First-principles data

hybrid DFT (HSE06) gives Pb2CdSnTe4 (space group R3m) (-1.5% uniaxial strain along [0001], other dimensions held) (remark: doubtful: the cell may not be fully relaxed) a calculated smallest direct gap of 0.905 eV and an energy relative to the unstrained cell of 1.741 meV/atom.

hybrid DFT (HSE06) gives BaAgPSe4 (space group I-4) a calculated smallest direct gap of 2.696 eV and a median energy of the optical transitions of 6.232 eV.

DFT (LDA) predicts that CuGa2PS2 (space group I-4m2) has a calculated smallest direct gap of 0.369 eV.

hybrid DFT (HSE06) predicts that Ti2P2O9 (space group P21/c) (+1.6% uniaxial strain along [010], other dimensions held) has a calculated smallest direct gap of 4.712 eV.

DFT (LDA) gives C22H24S2 (space group P-1) a calculated smallest direct gap of 2.723 eV.

HSE06+D3(BJ) gives C17H15PO4 (space group P1) a calculated smallest direct gap of 3.928 eV.

hybrid DFT (HSE06) predicts that K2LiBi (space group Cmcm) has a calculated smallest direct gap of 0.965 eV.

hybrid DFT (HSE06) gives Ba3Zr2O7 (space group Immm) (fixed Ba3Ti2O7 cell) a calculated smallest direct gap of 5.064 eV.